Calculated properties

Task: estimate the r²SCAN result for Rb3NbSeSTe2 (space group Cm).
Answer: formation energy per atom -1.20 eV/atom

Q: What does HSE06 give for LaRuFeSi2 (space group I-4m2) (remark: doubtful: it includes the strain energy of another functional's geometry)?
A: The formation energy per atom is -0.56 eV/atom.